DFT results

Compound  Symmetry  Case  Theory  Result
C14H6Br2O2  P-1  -  rVV10  longest C–neighbour distance in the first coordination sphere 1.478 Å
C6H3I3  P212121  under an applied pressure of 4.5 GPa  HSE06+D3  longest C–neighbour distance in the first coordination sphere 1.386 Å; volumetric strain -24.58 %
CBr4 phase II  -  under an applied pressure of 2 GPa  r2SCAN+D3(BJ)  longest C–neighbour distance in the first coordination sphere 1.946 Å; volumetric strain -14.07 %
ZrTi2VC4  C2/m  -3.6% biaxial strain in the (001) plane  r2SCAN meta-GGA  longest C–neighbour distance in the first coordination sphere 2.322 Å; relative change in the (001) interplanar spacing 2.210 %